{"formula": "Si(110) surface capped with one H per outermost atom and then modified by adding HCl at an areal density of 4.8 nm⁻²", "case": "recoil ejection of SiHCl2 from the surface, center-of-mass impulse on SiHCl2 along the outward normal, with its Si atom 1.91 Å below the highest atom and 1 Si-Si bond to the substrate, cell area 1.25 nm², T = 0 K", "xc": "DFT (r2SCAN)", "remark": "on a coarse k-mesh that may miss the band edges", "calculated energy gap of the slab prior to the recoil event [eV]": 2.21}
{"formula": "bare alpha-MoO3(010)", "case": "recoil ejection of O from the surface, oxygen at a depth of 1.95 Å from the slab's highest atom, attached through 2 O–Mo bonds, recoiling perpendicularly outward, 0 K, 1.29 nm² cell", "xc": "DFT (r2SCAN)", "remark": "on a coarse k-mesh that may miss the band edges", "calculated energy gap of the slab prior to the recoil event [eV]": 2.36}